{"formula": "amorphous Ga-Zn oxide (Ga:Zn = 5:1)", "case": "O atom (neighbours Ga at 1.91 Å (which has 4 O), Zn at 2.03 Å (4 O), Ga at 2.13 Å (5 O), Ga at 2.21 Å (5 O); 3.1 Å from the defect) at an O vacancy (charge +2; the missing O was bonded to 2 Ga and 1 Zn; nearest metals Zn at 2.2 Å, Ga at 2.4 Å, Ga at 2.9 Å, Zn at 3.3 Å and Ga at 3.3 Å), 1 eV broadening, energy scale calibrated to ZnO's measured peak", "xc": "r2SCAN with half a core hole", "remark": "such values missed their lab check; a learned potential made the glass; includes a lasting rearrangement of the glass", "O K-edge onset energy (σ = 0.25 Mb) [eV]": 532.57, "center of mass of the O K-edge XAS spectrum between 528 and 548 eV [eV]": 538.75, "location of the 1st of 3 maxima in the O K-edge absorption cross-section [eV]": 534.4, "O K-edge XAS peak position (peak 2 of 3) [eV]": 538.8, "O K-edge absorption peak energy (3rd of 3 peaks) [eV]": 540.8}
{"formula": "transfer of one chlorine atom from RhCl3* to the surface, leaving RhCl2*, on H-modified RhAl(110) (Al/Rh-terminated, 11.9 preadsorbed H/nm²)", "case": "supercell area of 1.01 nm²", "xc": "RPBE//rev-vdW-DF2", "remark": "it may split as it lands", "activation barrier relative to the adsorbed reactant [eV]": 0.43}
{"formula": "Mo2N", "sg": "I41/amd", "case": "interstitial Mg", "xc": "r²SCAN", "partial charge on magnesium from Bader analysis [e]": 1.57, "μ(Mg) [Bohr magnetons]": 0, "Ω_rel [Å3]": 18.9, "shortest magnesium-nitrogen distance [angstrom]": 2.20, "shortest magnesium-molybdenum distance [angstrom]": 2.34}
{"formula": "Zn substituting for one Si atom in the outermost layer of the Si/Ti-terminated C54-TiSi2(131) surface", "case": "axes chosen so that a < b < c", "xc": "RPBE on rescaled rev-vdW-DF2 geometries", "remark": "the same calculation in rev-vdW-DF2 missed its lab check on pure metals", "formation energy of substitutional Zn on the Si site (referenced to the elemental solids) [eV]": 0.54, "segregation energy ΔE_seg referenced to a like site 4.6 Å beneath the surface (negative values favour this site) [eV]": -0.55}